Compound; Symmetry; Case; Theory; Result
ordered Ba₂NBr₀.₅I₀.₅; No. 166; -; HSE06; "calculated Eg^dir 1.963 eV; harmonic average of the effective mass of holes over crystal directions 1.578 m_e"
BSi₂P; No. 122; under 8 GPa pressure; HSE06; lowest zone-center optical phonon frequency (negative if imaginary) 206.7 cm-1
tungsten telluride (W₃Te); No. 223; with the lattice vectors of Nb₃Te; MS-PBEl; D(E) averaged from about 0.2 eV below to about 0.2 eV above EF 0.669 states/eV per atom
Ir₇Sn intermetallic; No. 225; -; r2SCAN; "electron-phonon interaction constant lambda 0.437; electron mean free path at 300 K 6.340 nm"